Calculations on the reaction H2O(g) → O(surface) + H2(g) on Ge(110), with one H on each top Ge atom, after adsorbing 26.5 O per nm² (1.36 nm² cell) with RPBE//r2SCAN+rVV10 (remark: r2SCAN+rVV10 missed its lab check on metals; a rebuilt layer, which a real surface needn't reach) yield an avg. reaction energy, zero to current coverage of 0.21 eV.
With RPBE//r2SCAN+rVV10, we obtain for the reaction H(surface) + HBr(g) → Br(surface) + H2(g) on Br-substituted H/4H-SiC(0001̄) (one H atop each outermost C, 12.2 H per nm² replaced) (0.98 nm² surface cell) (remark: r2SCAN+rVV10 missed its lab check on metals; a rebuilt layer, which a real surface needn't reach; on the hexagonally stacked one of this polytype's two terraces) an avg. reaction energy, zero to current coverage of 1.85 eV and an avg. reaction energy, initial coverage 9.2 nm⁻², final coverage as stated of 2.19 eV.